DFT results

Crystal	System	Functional	Remark	Transition-state energy referenced to the vapour-phase reactant [eV]
reaction Ru(PhEt)(chd)* → Ru(chd)* + PhEt* on Ru(0001) precovered with 7.5 CO per nm²	1.59 nm² cell, PhEt: ethylbenzene, chd: 1,3-cyclohexadiene	optB88-vdW//rev-vdW-DF2	the same calculation in rev-vdW-DF2 missed its lab check on clean surfaces' barriers; any barrier to entering the layer is left out; DFT didn't follow the whole path; the saddle is mainly another motion than the bond's breaking	-0.54
reaction Mo(CH2CHCH2)Cp(CO)2* → Mo(CH2CHCH2)Cp(CO)* + CO* on Mo(321) precovered with 10.8 O per nm²	1.67 nm² cell	rev-vdW-DF2	this method missed its lab check on clean surfaces' barriers; the barrier may be far too high, as the path may not begin at the reactant's lowest pose; the saddle has no imaginary mode on a rigid slab	0.51